Relaxed structures from a DFT study of a free-standing (101) film of 3 cation layers cut from monoclinic (P21/c) ZrO2; bare

They can include metastable forms, forms that only their symmetry keeps from distorting, and reference structures, such as a clean host or a free molecule. Many lattices were held, and may come from another functional. Learned potentials proposed many of the starting structures, and made any amorphous part.

A film (12 O and 6 Zr atoms), relaxed in r2SCAN+rVV10:
18
Lattice="5.2336 0 0 0 7.9328 0 0 0 18.5" pbc="T T F"
O 1.415 0.502 7.018
O 3.162 3.144 7.018
O 4.906 5.789 7.019
Zr 2.291 1.821 8.146
Zr 4.033 4.466 8.145
Zr 0.549 7.109 8.145
O 4.034 0.5 8.727
O 0.545 3.145 8.727
O 2.289 5.789 8.726
O 1.417 0.5 9.773
O 3.161 3.145 9.773
O 4.907 5.79 9.774
Zr 4.908 1.821 10.354
Zr 1.417 4.466 10.355
Zr 3.166 7.109 10.354
O 4.032 0.502 11.482
O 0.545 3.144 11.482
O 2.291 5.788 11.481
